Simulation summary

Formula & Space group & Functional & Result \\
\hline
Mg1 Sb1 Tl1 & P4/nmm, no. 129 & r2SCAN+rVV10 & net moment 0.0 μB per atom \\
Mg2 N1 Te1 & P6$_3$/mmc, no. 194 & r2SCAN, from the Fermi surface & mean plasma frequency 5.64 eV \\